{"formula": "MgZnSSe", "sg": "R3m", "case": "(11-20) surface, 6.0 Å film", "xc": "DFT-r2SCAN", "EA [eV]": 3.12}
{"formula": "trigonal ordered Cd0.5Hg0.5S (11-20)", "sg": "P3m1", "case": "6.2 Å film", "xc": "DFT-PBEsol", "EA [eV]": 4.28}
{"formula": "W2MoS3Se3", "case": "Br substituting for S (site 2 of 3) in a sheet, 1 in 9", "xc": "HSE06@PBE", "EA [eV]": 3.46}
{"formula": "rutile MgF2 (100)", "sg": "P42/mnm", "case": "4.7 Å film", "xc": "PBEsol+D3", "EA [eV]": 2.75}
{"formula": "SnSi3", "sg": "Pmn21", "case": "(100) surface, 10.1 Å film, hydrogen-capped", "xc": "BLYP", "EA [eV]": 3.30}
{"formula": "Ca2Bi", "sg": "I4/mmm", "case": "(001) surface, 8.5 Å film", "xc": "PW91", "EA [eV]": 2.95}
{"formula": "monoclinic Cd3HgS2Se2 (010)", "sg": "Cm", "case": "4.3 Å film", "xc": "PBE+D3", "EA [eV]": 3.88}
{"formula": "SnBiSbS4", "case": "nanosheet", "xc": "DFT (LDA)", "remark": "doubtful", "EA [eV]": 5.42}
{"formula": "monoclinic MgSc2GeO6 (010)", "sg": "P21/c", "case": "10.6 Å film", "xc": "DFT-PBEsol", "EA [eV]": 3.30}
{"formula": "monoclinic TaNO (001)", "sg": "C2/m", "case": "19.2 Å film", "xc": "DFT-PBEsol", "EA [eV]": 4.45}
{"formula": "orthorhombic ordered Zr0.25Ti0.75O2 (100)", "sg": "Cmmm", "case": "9.7 Å film", "xc": "revPBE", "EA [eV]": 5.53}
{"formula": "ferroelectric LiNbO3 (11-20)", "case": "10.1 Å film", "xc": "DFT (LDA)", "EA [eV]": 4.18, "measured": "LiNbO3 (R3c): electron affinity 1.5 eV"}